Formula & Symmetry & Case & Functional & Energy relative to the C222 order with 67% unlike pairs [meV/atom] \\
\hline
TiSi2O6 & No. 21 & ordering with P2 symmetry, 67% of pairs unlike & DFT-LDA & 5.200 \\